At the PBEsol level, the neutral lanthanum self-interstitial in La5Sb3 (space group P6_3/mcm, #193) (32-atom host supercell) shows a DOS near EF (about ±0.4 eV) of 1.000 states/eV per atom. At the PBE level, Ba3TaTi2O9 (space group P-3m1, #164) shows a DOS near EF (about ±0.4 eV) of 0.211 states/eV per atom. At the LDA level, tin substituting for germanium (site 3 of 4) in Ge4Si3C (space group P3m1, #156) (1 of 16 replaced) shows a DOS near EF (about ±0.4 eV) of 0.109 states/eV per atom. At the PBEsol level, a neutral Ti-on-Zr antisite in ZrTi3N4 (space group Pm-3m) (32-atom cell) shows a DOS near EF (about ±0.4 eV) of 0.415 states/eV per atom. At the TPSS level, Ti6Pt7Al16 (space group Fm-3m) shows a DOS near EF (about ±0.4 eV) of 0.343 states/eV per atom. According to PBEsol, CoNi3Si8 (space group Pmmm, #47) has a DOS near EF (about ±0.4 eV) of 0.195 states/eV per atom. At the r²SCAN level, neutral selenium on the sulfur site (next to 3 Mo) in TiMoS2Se2 (space group P3m1, #156) (24-atom host supercell) shows a DOS near EF (about ±0.4 eV) of 0.233 states/eV per atom. At the PBE level, a neutral Zr-on-Li antisite (next to 2 Cu, 2 Li, 6 Nb and 1 Zr) in LiZrNbCu (space group Pmm2) (32-atom cell) shows a DOS near EF (about ±0.4 eV) of 0.869 states/eV per atom. According to WC, In substituting for Bi (site 2 of 3) in PtBi2 (space group P31m) (1 in 18) has a DOS near EF (about ±0.4 eV) of 0.413 states/eV per atom. According to PBE+D3(BJ), V substituting for Ti in ZrTiTe4 (space group P2/m) (1 in 4) has a DOS near EF (about ±0.4 eV) of 0.475 states/eV per atom, a spin polarization near EF of 17.87 %, a total magnetic moment per cell of 1.896 Bohr magnetons and a largest atomic spin magnetic moment of 1.563 Bohr magnetons. At the PBEsol level, Zr substituting for Hf (site 1 of 2) in Ti3Hf2C2N3 (space group R3m) (1 in 8) shows a DOS near EF (about ±0.4 eV) of 0.304 states/eV per atom. At the LDA+SOC level, the neutral thorium self-interstitial in ThRh3 (space group Pm-3m, #221) (32-atom host supercell) shows a DOS near EF (about ±0.4 eV) of 0.977 states/eV per atom. According to PBE+D3(BJ), ordered Ta0.5Nb0.5NBr (space group P3m1, #156) has a DOS near EF (about ±0.4 eV) of 0.447 states/eV per atom and an energy of mixing ΔE_mix (reference states: NbNBr and TaNBr, both in space group P3m1) of -20.47 meV/atom. According to r²SCAN, gallium substituting for tin (next to 1 C) in Sn2CGe (space group Cm, #8) (1 of 18 replaced) has a DOS near EF (about ±0.4 eV) of 0.080 states/eV per atom. At the MS2 level, TaNbN (space group Cm, #8) shows a DOS near EF (about ±0.4 eV) of 0.383 states/eV per atom. According to PBE, Ga substituting for Fe in FeCoSi4 (space group R-3m) (1 in 4) has a DOS near EF (about ±0.4 eV) of 0.419 states/eV per atom.